Simulation summary

Lu3Ni2Ge3 (lutetium nickel germanide) in Cmcm by r²SCAN -> colour CIELAB (L*) 73, colour CIELAB (a*) 3, colour CIELAB (b*) 2, colour CIELAB (C*) 3
Li2NiSi3 (lithium nickel silicide) in P6_3/mmc by r²SCAN -> colour CIELAB (L*) 81, colour CIELAB (a*) 2, colour CIELAB (b*) 2, colour CIELAB (C*) 3